Simulation summary

When β-cristobalite silica [I-42d] is calculated with HSE06 (remark: doubtful: two programs disagree under PBEsol), the Poisson's ratio (Hill average) is 0.058. In the lab, SiO2 (amorphous, vitreous) shows a Poisson's ratio of 0.17 (298 K).

When BaNb2O6 [Pbam] is calculated with HSE06, the formation energy is -2.96 eV per atom.

We ran HSE06 on the (110) surface plane of Ca2Mg3Y [P4/mmm] (5.4 Å film) (remark: doubtful) and found that its density of states within about 0.2 eV of the Fermi level is 0.730 states/eV per atom.

We ran PBEsol on a neutral fluorine monovacancy (site 2 of 6) in CsSnGaF6 [P1] (27-atom cell) and found that its mean outward shift of the defect site's first shell of neighbours is -0.141 Å and its largest shift of a host atom is 0.278 Å.

When the (10-11) surface plane of YCr6Ge6 [P6/mmm] (7.7 Å film) is calculated with PBEsol (remark: doubtful), the work function is 4.60 eV.

When neutral tantalum on the chromium site in TaMo2CrN2 [P4mm] (24-atom cell) is calculated with PBEsol+DMFT, the largest lasting moment of a d shell in the paramagnet is 2.325 μB and the largest instantaneous moment of a d shell is 2.861 μB.

We ran SOGGA on the (001) surface plane of ZrPtPd2 [Cmcm] (4.6 Å film) (remark: doubtful: it includes the strain energy of another functional's geometry) and found that its surface energy is 1.99 J/m².

When the (001) surface plane of CrB-type strontium monogermanide (6.2 Å film) is calculated with vdW-DF3-opt2, the work function is 3.20 eV.

When ZrPS [P4/nmm] is calculated with OFR2, the calculated band gap is 0.00 eV.

When scandium digermanide (ScGe2) [C2/c] is calculated with LDA, the density of states within about 0.4 eV of the Fermi level is 0.418 states/eV per atom.

When Y5Rh2Au [Fmmm] is calculated with optB88-vdW, the density of states within about 0.4 eV of the Fermi level is 0.907 states/eV per atom.

When In5SbTe9 [P31m] is calculated with mBEEF (remark: doubtful: it includes the strain energy of another functional's geometry), the energy of mixing from Sb2Te3 and In2Te3 in the P-3m1 structure is -22.73 meV/atom.

When the (110) surface plane of Mg5PdCu4 [P4/mmm] (8.8 Å film) is calculated with HSE06, the density of states within about 0.2 eV of the Fermi level is 0.326 states/eV per atom.

When the (010) surface of Cu2CdGeS3Se [Cm] (11.7 Å film) is calculated with PET-OMAD-S (machine-learned potential), the surface energy is 0.60 J/m².

We ran MS-B86bl on ZrAl8B18 [C2/c] (middle pair) and found that its density of states within about 0.4 eV of the Fermi level is 0.135 states/eV per atom.

We ran r2SCAN on Sc4InGeC2 [P-6m2] and found that its density of states within about 0.4 eV of the Fermi level is 0.350 states/eV per atom.